Simulation summary

Ag<sub>3</sub>AuY<sub>4</sub> [No. 123], point defect V<sub>Ag</sub> (q = 0) (site 1 of 2), 32-atom cell by GGA-PBEsol -> D(E) averaged from about 0.4 eV below to about 0.4 eV above E<sub>F</sub> 0.813 states/eV per atom
AuMg<sub>7</sub> [No. 225], point defect Mn<sub>Mg</sub> (next to 12 Mg), 1 in 56 by r²SCAN (remark: doubtful) -> D(E) averaged from about 0.4 eV below to about 0.4 eV above E<sub>F</sub> 0.446 states/eV per atom, total magnetic moment per cell 2.057 Bohr magnetons
NiMo<sub>3</sub> [No. 223] by HSEsol -> D(E) averaged from about 0.4 eV below to about 0.4 eV above E<sub>F</sub> 0.775 states/eV per atom
Pd<sub>3</sub>Co<sub>3</sub>Fe<sub>2</sub> [No. 115], point defect V<sub>Co</sub> (q = 0) (next to 2 Co, 4 Fe and 6 Pd), 32-atom cell by r²SCAN -> D(E) averaged from about 0.4 eV below to about 0.4 eV above E<sub>F</sub> 0.643 states/eV per atom, spin polarisation in the vicinity of the Fermi level -60.05 %, total magnetic moment per cell 49.71 Bohr magnetons, largest atomic spin magnetic moment 3.389 Bohr magnetons